Computed values

formula & system & method & remark & ΔE$_f$ (vs. Al(s), H$_2$O(g), CH$_4$(g), HF(g), H$_2$(g)) [eV] \\
\hline
AlH(hfac) adsorbed on Al/Cu-terminated η2-CuAl(001) (axes b < c < a) & hfac: hexafluoroacetylacetonate & optB88-vdW//rev-vdW-DF2 & the same calculation in rev-vdW-DF2 missed its lab check; some starts fell apart, so it may be short-lived & 5.00 \\